DFT results

Q: What does HSE06 on r2SCAN geometries give for a Zn atom (bonded to 4 O; 3.00 Å from the defect) at an O vacancy holding one H (charge -1; as H on metal; the missing O was bonded to 3 In; nearest metals In at 1.6 Å, In at 1.9 Å, In at 2.1 Å, Zn at 3.0 Å and Zn at 3.3 Å) in low-density a-InGaZnO4 model with ρ = 4.75 g·cm⁻³ (remark: such values missed their lab check; a learned potential made the glass; it may ionize in a larger cell; metals trap two of the electrons, and in HSE06 such forms are almost never as stable as charge +1)?
A: The ⁶⁷Zn NMR quadrupolar coupling parameter C_Q is 26.9 MHz.